Boltzmann equation in PET-OMat, on a structure that the potential relaxed and DFT didn't gives BaNd2UO7 (space group Cmcm) (temperature: 300) a share of the lattice thermal conductivity that is tunnelling between modes at 300 K by the Boltzmann equation in a learned potential of 15 %, a share of the heat-carrying phonons' scattering that is by four-phonon collisions at 300 K by the Boltzmann equation in a learned potential of 9 % and a free path beyond which half of the heat is carried at 300 K by the Boltzmann equation in a learned potential of 15.6 nm.

r2SCAN meta-GGA predicts that Tl3OBr (space group No. 62) has a net moment of 0.00 μB per atom.

r2SCAN meta-GGA gives Ta3CN (space group No. 186) a volume of 12.4 Å³ per atom.

DFT (PBEsol) gives Cr3C2 (space group Cmcm) a net moment of 0.00 μB per atom.